Computed values

Ni2AgCuIn8 in P422, (110) surface, 13.9 Å slab | DFT-HSE06 | density of states within about 0.2 eV of the Fermi level 0.387 states/eV per atom
Ti3RuZn2 in P4/mmm, (101) surface, 8.8 Å film | DFT (LDA) | density of states within about 0.2 eV of the Fermi level 0.914 states/eV per atom
BaCu2Al in P63/mmc | optPBE-vdW | density of states within about 0.2 eV of the Fermi level 0.573 states/eV per atom
scandium monoselenide in P-6m2 | DFT-HSE06 | density of states within about 0.2 eV of the Fermi level 1.114 states/eV per atom | mean Fermi velocity 2.986 10⁵ m/s
Mg4CuIn in C2/c, (001) surface, 9.9 Å slab | GAM | density of states within about 0.2 eV of the Fermi level 0.430 states/eV per atom
BaZn2Al in R3m | rMS-RPBEl | density of states within about 0.2 eV of the Fermi level 0.713 states/eV per atom | mean Fermi velocity 3.955 10⁵ m/s
CaTaIr in P4/nmm | DFT-r2SCAN | density of states within about 0.2 eV of the Fermi level 0.639 states/eV per atom
Sc2Ti2Ge2N in I4/mmm, (100) surface, 10.0 Å slab | DFT (LDA) | density of states within about 0.2 eV of the Fermi level 0.928 states/eV per atom
BaScSi in P4/nmm, (100) surface, 11.9 Å slab | DFT-PBEsol | density of states within about 0.2 eV of the Fermi level 1.079 states/eV per atom
YNi2Zn in Pmma | DFT-PBEsol | density of states within about 0.2 eV of the Fermi level 0.706 states/eV per atom
NbPd in P4/mmm, (110) surface, 7.9 Å slab | BLYP | density of states within about 0.2 eV of the Fermi level 1.164 states/eV per atom
SrMgGe3 in Cmcm, (001) surface, 4.0 Å slab | DFT (LDA) (remark: doubtful) | density of states within about 0.2 eV of the Fermi level 0.392 states/eV per atom
GdRuSi in P4/nmm | r2SCAN+SOC | density of states within about 0.2 eV of the Fermi level 0.542 states/eV per atom | largest spin moment on one atom 6.938 μB | largest orbital moment on one atom, in size 0.018 μB
TiGe in Cmcm, (001) surface, 16.5 Å slab | DFT-HSE06 | density of states within about 0.2 eV of the Fermi level 0.342 states/eV per atom
MgYAuAg, (110)-oriented slab, t ≈ 7 Å, outermost Ag atoms replaced with Hg | TM | density of states within about 0.2 eV of the Fermi level 0.771 states/eV per atom
indium in P4132, (001) surface, 8.1 Å slab | DFT-r2SCAN (remark: doubtful) | density of states within about 0.2 eV of the Fermi level 0.408 states/eV per atom